Computed values

Formula	Space group	Functional	Cell volume per atom [Å³/atom]
ScMg₂Zn₉	No. 166	r2SCAN	15.8
Rh₈PdPt₂	No. 12	r2SCAN	14.1
Y₆IrIn₂	No. 38	r2SCAN	28.1
K₃VCl₆	No. 14	r2SCAN+U+rVV10	27.4
TiNi₃Al₂	No. 123	r2SCAN	12.3
La₆BiSe₅	No. 12	r2SCAN+rVV10	29.4
BSe	No. 160	r2SCAN+rVV10	16.3
BaGa₂I₄	No. 12	r2SCAN+rVV10	42.5
EuBrCl₂	No. 6	r2SCAN+rVV10	26.3
Ti6TaFe5	Immm	r2SCAN	14.2
SrMg₂Ni	No. 63	r2SCAN	24.2
Mn2Pd5Sb	Pbam	r2SCAN	15.8
Y₅Ir₂In	No. 140	r2SCAN	25.7
Y₂(SeO₄)₃	No. 167	r2SCAN	19.4
Sr₅Al₂Si₂N₈	No. 60	r2SCAN	14.4
Rb₃Sn₂I₅Br₂	No. 139	r2SCAN+rVV10	46.1
Be₂(BO₃)Br	No. 167	r2SCAN	13.4
KAs2Se4	P-1	r2SCAN+rVV10	26.7
SmCuIn	No. 189	r2SCAN	21.7
PmTm₃S₆	No. 11	r2SCAN	22.8
Rb₆I₂Br₃	No. 12	r2SCAN+rVV10	47.7
Ba₈Sr₃	No. 12	r2SCAN	64.5
ordered Rb₀.₅K₀.₅GaCl₄	No. 148	r2SCAN+rVV10	28.9
YbPuO₄	No. 166	r2SCAN+U	12.3